Calculated properties

r2SCAN+rVV10 gives Si2Sb2Te (P-6m2) a net magnetic moment of 0.00 μB/atom.

DFT-HSE06 predicts that NaFe3Zr2O9 (P-3c1) has a calculated band gap of 3.05 eV.

DFT-r2SCAN gives TiHS (P-6m2) a formation energy of -0.98 eV/atom.

DFT-r2SCAN predicts that the Co2Rh (010) surface (Pnma) has a work function of 4.85 eV.

DFT-HSE06 gives Hg2SiOF6 (Fd-3m) a calculated least direct gap of 3.22 eV and a calculated band gap with spin-orbit coupling of 2.71 eV.

DFT-HSE06 gives MgPo (P63mc) a calculated band gap of 1.85 eV.

DFT-r2SCAN gives ordered Zr0.5Ti0.5Mn (Fm-3m) a formation energy of -0.02 eV/atom.

r2SCAN+rVV10 predicts that BiSi2O4 (P1) has a density of 4.51 g/cm³, an energy above competing phases of 60 meV/atom, a cohesive energy of 5.93 eV/atom and a states at Fermi level of 0.02 per eV per atom.

r2SCAN+D4 gives CsV3TeSe2 (P21/m) a shear modulus of 14 GPa and a Young's modulus of 34 GPa.

DFT-r2SCAN predicts that Au2ScRuO6 (C2) has a formation energy of -1.34 eV/atom.

r2SCAN+rVV10 predicts that La2FeTe4 (P-1) has a formation energy of -1.25 eV/atom.

HSEsol predicts that double perovskite Cs2BiCuCl6 has a net magnetic moment of 0.00 μB/atom.

DFT-r2SCAN predicts that TiFeBe4 (F-43m) has a calculated band gap of 0.00 eV.

r2SCAN+U predicts that Cu5Cr2TiO8 (C2/m) has a bulk modulus of 139 GPa.

r2SCAN+U gives CoGa2TiO6 (Pnnm) a formation energy of -2.28 eV/atom.

DFT-r2SCAN gives LiFe2Ni3Sb3 (Imm2) a calculated band gap of 0.00 eV.

DFT-r2SCAN predicts that LaPd7Si2 (P2_1/m) (no spin) has a volume of 16.9 Å³/atom.

DFT-r2SCAN predicts that the (112) surface of Cr5Si3 (I4/mcm) has a surface energy of 1.93 J/m2.

r2SCAN+U gives HfV4O6 (Pnma) a density of 6.57 g/cm³ and an energy above competing phases of 36 meV/atom.

DFT-r2SCAN gives ZrTa2O6(O2) (F222) a density of 6.84 g/cm³, an energy above competing phases of 167 meV/atom and a cohesive energy of 6.85 eV/atom.

r2SCAN+rVV10 gives Ga3Se4 (Pnnm) a volume of 26.8 Å³/atom.

DFT-r2SCAN gives RbTiCdAs2 (Pbcm) (remark: the magnetic order is undecided) a net magnetic moment of 0.20 μB/atom.

DFT-r2SCAN predicts that CaVC (P4/nmm) has a density of 2.76 g/cm³, an energy above competing phases of 89 meV/atom, a cohesive energy of 5.13 eV/atom and a states at Fermi level of 0.75 per eV per atom.

DFT-r2SCAN gives Sc4FeSe (Pnma) a net magnetic moment of 0.00 μB/atom.

DFT-r2SCAN predicts that MnAl12 (Im-3) has a bulk modulus of 82 GPa.

r2SCAN+rVV10 predicts that Mn5PtAs2 (P2_1/c) has a density of 7.95 g/cm³, an energy above competing phases of 132 meV/atom, a cohesive energy of 4.03 eV/atom and a states at Fermi level of 0.39 per eV per atom.

DFT-r2SCAN predicts that the LiMnC (001) surface (P4/nmm) has a work function of 1.58 eV.

r2SCAN+rVV10 predicts that MoSe (Pmm2) has a net magnetic moment of 0.00 μB/atom.

DFT-r2SCAN predicts that Cu3ZnO4 (P-4m2) has a net magnetic moment of 0.00 μB/atom.

DFT-r2SCAN gives Ru6Si (Cmcm) a volume of 13.2 Å³/atom.

DFT-r2SCAN gives LiNbCrB6 (P6_3/mmc) a volume of 8.3 Å³/atom.

DFT-r2SCAN predicts that CrB-type YCo has a density of 5.87 g/cm³, an energy above competing phases of 17 meV/atom, a cohesive energy of 4.52 eV/atom and a states at Fermi level of 0.26 per eV per atom.